{"formula": "bare Ti(0001)", "case": "reaction SiH4 → SiH3* + H* (dissociative adsorption), 1.19 nm² cell", "xc": "r2SCAN+rVV10", "remark": "not checked against measurements; other bonds change too; r2SCAN+rVV10's magnetism here may be an artefact", "product energy referenced to the separated reactants [eV]": -4.57}
{"formula": "amorphous InGaZnO4", "case": "Zn atom (neighbours O at 1.92, 1.95 and 2.16 Å; H at 1.58 Å; nearest metal Ga at 2.84 Å; 1.58 Å from the defect) at an O vacancy holding one H (charge -1; as H on metal; the missing O was bonded to 2 Ga and 1 Zn; nearest metals Ga at 1.5 Å, Ga at 1.5 Å, Zn at 2.0 Å, Zn at 3.8 Å and In at 3.8 Å)", "xc": "LAK ΔSCF on r2SCAN geometries", "remark": "not checked against measurements; a learned potential made the glass; metals trap two of the electrons, and in HSE06 such forms are almost never as stable as charge +1; without the cell's charged background, about 0.2 eV higher per unit of positive charge", "Zn 2p core-level shift (CLS) from the mean Zn binding energy in the pristine film [eV]": 0.08}
{"formula": "uncoated AlN(10-10) substrate", "case": "ordered monolayer of the thiol C12H10S (R-SH → RS* + H*, R = biphenyl-4-yl, H* on a surface anion), 2-molecule cell, 4.32 molecules/nm²", "xc": "rev-vdW-DF2", "remark": "this kind of calculation missed its lab check; such changes were mostly too negative", "change in work function after coating, taken as the vacuum-level step with band bending neglected [eV]": -0.65}
{"formula": "a single Rh adatom on two layers of pseudomorphic Rh on Cu(111)", "xc": "transition-state theory on PBEsol", "remark": "not checked against measurements; a lower route may have been missed; the adatom is partly embedded, or the surface buckles under it; probably depends on the cell's size; the added element's arrangement is assumed; the prefactor is assumed, and may be tenfold off", "rate constant k_hop(25 °C) per path, second easiest direction [s⁻¹]": 48000, "rate constant k_hop(100 °C) per path, second easiest direction [s⁻¹]": 2.6e+06, "rate constant k_hop(250 °C) per path, second easiest direction [s⁻¹]": 2.6e+08, "rate constant k_hop(400 °C) per path, second easiest direction [s⁻¹]": 3.6e+09}
{"formula": "layered hexagonal (held flat) GaN with Be on 12.5% of the cation sites and Ti on 12.5% of the cation sites", "case": "stress-free, one quasi-random Ga36Be6Ti6N48 cell", "xc": "r2SCAN+rVV10", "effective number of nearest neighbors of N": 3.5, "mean interatomic distance from N to its bonded neighbors [Å]": 1.909}
{"formula": "F-Si(100) surface (2×1, 1 F on each dimer atom)", "case": "etch step Br2(g) → Br (on a further Si) + Br (on a further Si), with the surface's Si-Si parted (the first reaction of Br2 near the Si-Si back bond of (*Si)SiF3; once the site has reacted with 2 F2), 1.18 nm² slab model", "xc": "transition-state theory on r2SCAN+rVV10", "remark": "this method missed its lab check on barriers; another bond may react more easily", "log10(r/s⁻¹) for barrier crossing per vacant site from the gas at 1 Torr and 25 °C": -2.8, "log10(r/s⁻¹) for barrier crossing per vacant site from the gas at 1 Torr and 250 °C": -0.8, "log10(r/s⁻¹) for barrier crossing per vacant site from the gas at 1 Torr and 600 °C": 0.4, "log₁₀ of the surface reaction rate constant k (s⁻¹) from the adsorbed state at 25 °C": 3.5, "log₁₀ of the surface reaction rate constant k (s⁻¹) from the adsorbed state at 250 °C": 7.1, "log₁₀ of the surface reaction rate constant k (s⁻¹) from the adsorbed state at 600 °C": 9.0}
{"formula": "uncoated NiAl(110) substrate", "case": "ordered monolayer of the alkyne C20H38 (R-C≡CH → RCC* + ½ H2, R = octadecyl), 2-molecule cell, 3.46 molecules/nm²", "xc": "rev-vdW-DF2", "remark": "not checked against measurements", "energy change per molecule on reaction of the gas with the uncoated surface (negative if energy is released) [eV]": -2.60, "ΔE_rxn per unit area (vs uncoated surface + gas, negative if exothermic) [eV/nm²]": -9.0, "work function of the bare surface [eV]": 4.91}
{"formula": "OH-terminated amorphous HfO2 (6.7 OH nm⁻²)", "case": "Al atom (bonded to 3 N, and to O of the surface) of intact adsorbed Al(NMe2)3, coverage = 0.84/nm2", "xc": "PBEsol ΔSCF on r2SCAN+rVV10 geometries", "remark": "not checked against measurements; one small patch, and a learned potential made the glass; at best metastable, as a reacted form is lower", "core-level Al 2p3/2 binding-energy shift (relative to Al bonded to 3 N in gaseous Al(NMe2)3) [eV]": -0.64}